Simulation summary

With GGA-PBEsol, we obtain for Si3C2Ge (C222) a cell volume per atom of 13.3 A^3/atom. Calculations on SnO (#31) (shear strain of +2.25% between the [100] and [001] directions) with r²SCAN+rVV10 yield an electron effective mass m* of 0.35 m_e. With GGA-PBEsol, we obtain for MnCu4ZnInGa (#123) a formation energy per atom of 0.01 eV atom⁻¹. Calculations on V5Te8 (#12) with LDA yield a mean density of states in a window of roughly ±0.4 eV centred on E_F of 0.823 states/eV per atom, a spin polarization around the Fermi energy of 31.04 % and a largest on-site spin moment of 1.715 Bohr magnetons. Calculations on 2H-NbSe2 (P63/mmc) with rev-vdW-DF2 (remark: doubtful: a label or description may not fit the structure that was computed) yield a formation energy per atom of -0.87 eV atom⁻¹. Calculations on C16H4Cl4N4 (P-1) (-0.5% biaxial strain in the (010) plane) with PBEsol0 yield a calculated VBM–CBM gap of 2.95 eV. Calculations on SrMg2P2O8 (R-3) with MACE-MPA-0 (machine-learned potential) yield a bulk modulus B_0 of 64 GPa. With rVV10, we obtain for C6H4ClNO2 (#1) (pressurized to 2 GPa) (remark: doubtful) a directionally averaged hole effective mass (harmonic mean) of 3.922 m_e. With r²SCAN+D3(BJ), we obtain for In6Te2Se3S (#156) a directionally averaged hole effective mass (harmonic mean) of 0.230 m_e, a G_Hill of 14.67 GPa, a polycrystalline Young's modulus (Hill) of 36.94 GPa, an elastic stiffness constant C11 of 66.90 GPa and an elastic stiffness constant C12 of 20.93 GPa. Calculations on Ca3V2O7 (I4/mmm) with SOGGA11 (remark: doubtful: it includes the strain energy of another functional's geometry) yield a formation energy per atom of -2.32 eV atom⁻¹. With r²SCAN, we obtain for Zn2Ge2PAs3 (P1) (-2% uniaxial strain along [100]) a longest center-to-vertex distance in the As coordination polyhedron of 2.526 Å and an avg. transverse strain ε_T of 0.483 %. Calculations on Sc2HfO (P63/mmc) with LDA yield a mean density of states in a window of roughly ±0.2 eV centred on E_F of 0.710 states/eV per atom.